First-principles data

formula; space group; case; functional; result
pyrochlore Sc2Si2O7; Fd-3m; interstitial Ni; the study of a defect (r2SCAN, against HSE06's band edges); "ΔEf of the defect at midgap under optimal growth conditions for its formation 4.75 eV; interstitial E_f at EF = Eg/2 (elemental chemical potential) 4.75 eV"
As1 Se2 Tl1; P2_1/c, No. 14; -; DFT-HSE06; "calculated Eg (direct) 1.62 eV; calculated energy gap including spin-orbit interaction 1.56 eV"